{"compound": "CsCl-type RbH", "lab value": "RbH (rock-salt, Fm-3m): formation enthalpy -12 kcal/mol (298 K)", "method": "r²SCAN", "E_f [eV/atom]": -0.22}
{"compound": "orthorhombic BiCd2O2(PO4)", "space_group": "Cmc2_1", "method": "r²SCAN", "E_f [eV/atom]": -1.80}